{"compound": "bixbyite In2O3", "space_group": "Ia-3, no. 206", "system": "C–F defect pair (CO–FO), charge +1, atom: In with 4 O at 2.16 to 2.26 Å, 1 C at 2.20 Å and 1 F at 2.44 Å, 2.2 Å from the defect", "method": "r²SCAN ΔSCF", "remark": "such values missed their lab check, which had only other elements", "In 3d core-level shift relative to the same site in the perfect crystal [eV]": 0.05, "In 3d XPS chemical shift vs. the mean of all indium sites in the defect-free crystal [eV]": 0.01, "initial-state term of ΔEB(In 3d) (defective minus perfect crystal, same site) [eV]": 0.33, "final-state contribution to the In 3d core-level shift relative to the same site in the perfect crystal [eV]": -0.28}
{"compound": "amorphous In-Ga-O with In:Ga = 3:1", "system": "In atom (neighbours O at 2.05, 2.05, 2.08 and 2.08 Å; nearest metal In at 3.38 Å; 2.23 Å from the defect) at an O vacancy (charge +2; the missing O was bonded to 3 In and 1 Ga; nearest metals In at 2.2 Å, Ga at 2.3 Å, In at 2.3 Å, In at 2.8 Å and Ga at 3.1 Å)", "method": "r²SCAN ΔSCF", "remark": "not checked against measurements; a learned potential made the glass; without the cell's charged background, about 0.2 eV higher per unit of positive charge", "In 3d binding energy relative to the average for indium in the defect-free film [eV]": 0.45}
{"compound": "amorphous phase of InGaZnO4 (3 K/ps quench)", "system": "In atom (with a share of the trapped electrons; neighbours O at 2.09, 2.20, 2.37 and 2.59 Å; nearest metal Ga at 2.75 Å; 2.71 Å from the defect) at interstitial H (charge -1; as a hydroxyl; nearest metals Zn at 2.2 Å, In at 2.6 Å, Ga at 2.6 Å, In at 2.7 Å and In at 2.8 Å)", "method": "LAK ΔSCF on r²SCAN geometries", "remark": "not checked against measurements; a learned potential made the glass; metals trap two of the electrons, and in HSE06 such forms are almost never as stable as charge +1; includes a lasting rearrangement of the glass; without the cell's charged background, about 0.2 eV higher per unit of positive charge", "In 3d binding energy relative to the average for indium in the defect-free film [eV]": -0.42}
{"compound": "amorphous oxide with a metal composition of In:Ga:Zn = 3:1:2", "system": "In atom (with a share of the trapped electrons; neighbours O at 2.12, 2.14, 2.30 and 2.37 Å; nearest metal In at 2.87 Å; 1.69 Å from the defect) at an O vacancy holding one H (charge -1; as H on metal; the missing O was bonded to 2 In and 2 Zn; nearest metals In at 1.3 Å, In at 1.7 Å, In at 2.8 Å, Zn at 3.8 Å and Ga at 3.8 Å)", "method": "r²SCAN ΔSCF", "remark": "not checked against measurements; a learned potential made the glass; metals trap two of the electrons, and in HSE06 such forms are almost never as stable as charge +1; without the cell's charged background, about 0.2 eV higher per unit of positive charge", "In 3d binding energy relative to the average for indium in the defect-free film [eV]": -0.34}
{"compound": "amorphous oxide with a metal composition of In:Ga:Zn = 4:1:1", "system": "In atom (neighbours O at 2.05, 2.15, 2.17 and 2.30 Å; H at 1.86 Å; nearest metal Zn at 3.42 Å; 1.86 Å from the defect) at an O vacancy holding one H (charge +1; as H on metal; the missing O was bonded to 2 In and 1 Ga; nearest metals In at 2.0 Å, In at 2.2 Å, Ga at 2.9 Å, In at 3.3 Å and In at 3.9 Å)", "method": "r²SCAN ΔSCF", "remark": "not checked against measurements; a learned potential made the glass; includes a lasting rearrangement of the glass; without the cell's charged background, about 0.2 eV higher per unit of positive charge", "In 3d binding energy relative to the average for indium in the defect-free film [eV]": -0.06}
{"compound": "amorphous oxide with a metal composition of In:Ga:Zn = 1:3:2", "system": "In atom (neighbours O at 2.11, 2.15, 2.19, 2.20, 2.24 and 2.28 Å; nearest metal Ga at 3.01 Å), defect-free quenched configuration #5", "method": "r²SCAN ΔSCF", "remark": "not checked against measurements; a learned potential made the glass", "In 3d binding energy relative to the average for indium in the defect-free film [eV]": 0.07}
{"compound": "amorphous oxide with a metal composition of In:Ga:Zn = 4:2:3", "system": "In atom (neighbours O at 2.04, 2.07, 2.11, 2.19 and 2.34 Å; nearest metal Ga at 3.31 Å; 2.31 Å from the defect) at an O vacancy (charge +2; the missing O was bonded to 3 In; nearest metals In at 2.3 Å, In at 2.4 Å, In at 2.7 Å, Ga at 3.0 Å and Zn at 3.1 Å)", "method": "LAK ΔSCF on r²SCAN geometries", "remark": "not checked against measurements; a learned potential made the glass; includes a lasting rearrangement of the glass; without the cell's charged background, about 0.2 eV higher per unit of positive charge", "In 3d binding energy relative to the average for indium in the defect-free film [eV]": 0.58}
{"compound": "amorphous In-Ga-Zn oxide (In:Ga:Zn = 2:1:1)", "system": "In atom (with a share of the trapped electrons; neighbours O at 2.11, 2.20, 2.28 and 2.28 Å; nearest metal In at 2.91 Å; 2.24 Å from the defect) at an O vacancy (charge 0; the missing O was bonded to 4 In; nearest metals In at 1.9 Å, In at 2.2 Å, In at 2.6 Å, In at 2.7 Å and Zn at 3.2 Å)", "method": "LAK ΔSCF on r²SCAN geometries", "remark": "not checked against measurements; a learned potential made the glass", "In 3d binding energy relative to the average for indium in the defect-free film [eV]": -0.64}
{"compound": "amorphous oxide with a metal composition of In:Ga:Zn = 10:1:1", "system": "In atom (neighbours O at 2.03, 2.10, 2.19 and 2.31 Å; H at 1.85 Å; nearest metal Ga at 3.16 Å; 1.85 Å from the defect) at an O vacancy holding one H (charge +1; as H on metal; the missing O was bonded to 4 In; nearest metals In at 2.0 Å, In at 2.3 Å, In at 2.6 Å, In at 2.7 Å and Ga at 3.4 Å)", "method": "HSE06 ΔSCF on r²SCAN geometries", "remark": "not checked against measurements; a learned potential made the glass; without the cell's charged background, about 0.2 eV higher per unit of positive charge", "In 3d binding energy relative to the average for indium in the defect-free film [eV]": 0.22}
{"compound": "amorphous oxide with a metal composition of In:Ga:Zn = 2:1:3", "system": "In atom (with a share of the trapped electrons; neighbours O at 2.16, 2.17, 2.23, 2.28 and 2.31 Å; nearest metal Ga at 2.87 Å; 2.14 Å from the defect) at an O vacancy (charge 0; the missing O was bonded to 2 In, 1 Ga and 1 Zn; nearest metals Ga at 1.7 Å, In at 2.1 Å, In at 2.4 Å, Zn at 2.7 Å and Zn at 2.9 Å)", "method": "HSE06 ΔSCF on r²SCAN geometries", "remark": "not checked against measurements; a learned potential made the glass; it may ionize in a larger cell", "In 3d binding energy relative to the average for indium in the defect-free film [eV]": -0.80}
{"compound": "non-crystalline Al2O3 layer over a non-crystalline In3GaZn2O8 underlayer", "system": "In atom (bonded to 5 O at 2.06 to 2.33 Å; 2.2 Å from the defect's centre; 1.1 Å into the amorphous In3GaZn2O8 from the interface) at an O vacancy with added 2 H (charge +4; 0.3 Å into the amorphous In3GaZn2O8 from the interface) in a stack", "method": "HSE06 ΔSCF", "remark": "atoms' shifts narrowly missed their lab check; one small model of the interface; includes a wider rearrangement of the stack; the passivant doesn't stay bonded at the defect; a lower structure may be missing", "In 3d BE shift vs. the same atom without the defect [eV]": 0.50}
{"compound": "non-crystalline Al2O3 layer over a non-crystalline InGaZnO4 underlayer", "system": "In atom (bonded to 5 O at 2.10 to 2.21 Å; 6.6 Å into the amorphous InGaZnO4 from the interface) in a stack", "method": "r²SCAN ΔSCF on HSE06 geometries", "remark": "atoms' shifts narrowly missed their lab check; one small model of the interface", "In 3d XPS peak shift towards higher binding energy from the average position inside the amorphous InGaZnO4 [eV]": -0.18}